Simulation summary

With DFT-PBEsol, we obtain for MgPbS2 (P3m1) a volume of 27.7 Å3/atom.
With DFT-PBE, we obtain for Ti2MoFe (P2/m) (-2% uniaxial strain along [001]) a volume of 14.5 Å3/atom.
Calculations on ordered W0.8Mo0.2 (Fmmm) (biaxially strained by -1.5% in the (100) plane) with DFT-PBE yield a volume of 15.8 Å3/atom.
With DFT-PBEsol, we obtain for PdTiSi (F-43m) a volume of 16.3 Å3/atom.